crystal  symmetry  functional  remark  mixing enthalpy with respect to R-3m Mg4ZnO5 and R-3m Mg4CdO5 [meV/atom]
Mg8ZnCdO10  R-3m, rhombohedral  rSCAN  doubtful: it includes the strain energy of another functional's geometry  1.725